Simulation summary

At the r²SCAN on HSE06 geometries level, Tc replacing Ge (Tc_{Ge}) in rutile GeO2 (charge 0, spin 3/2, about D2h symmetry, nucleus: Ge with 6 O at 1.88 to 1.90 Å, 3.45 Å from the atom with the most spin, mean of 4 alike) shows an e²qQ/h of ⁷³Ge of 14.6 MHz and an atomic spin population (Voronoi partitioning) of 0.004 electrons.

At the DD-PBE0 on HSE06 geometries level, the Ge-Ge pair (Ge_{Al}–Ge_{Al}) in α-Al2O3 (charge +1, spin 1/2, about C3 symmetry, nucleus: Ge with 6 O at 1.87 to 1.94 Å, part of the defect, 2.84 Å from the atom with the most spin) (remark: this charge is never the stable one) shows an e²qQ/h of ⁷³Ge of -7.38 MHz and an atomic spin population (Voronoi partitioning) of -0.002 electrons.